When NiPdTl12 (space group I4/mmm) is calculated with HSE (remark: doubtful: the cell and its end members may not have kept one structure), the ΔH_mix relative to PdTl6 (P4/mmm) and NiTl6 (P4/mmm) is 0.433 meV per atom.